Re in bcc Mo (lattice diffusion) / GGA-PBEsol (remark: the same calculation in r2SCAN missed its lab check) / activation energy including any defect formation 4.31 eV
IGZO (P2/m), Al_Zn-Va_Zn pair, with its cations ordered, net spin 1 μB at charge +2 and 0 μB at charge +1 / DD-r²SCAN (remark: one charge is never the lowest (negative U); such values missed their lab check) / relaxation energy (charge +2, from the geometry of charge +1) 1.46 eV / Huang Rhys factor (charge +2, from the geometry of charge +1) 40 / effective phonon energy (charge +2, along the +2/+1 configuration coordinate) 33 meV / relaxation energy (charge +1, from the geometry of charge +2) 1.64 eV / Huang Rhys factor (charge +1, from the geometry of charge +2) 42 / effective phonon energy (charge +1, along the +2/+1 configuration coordinate) 36 meV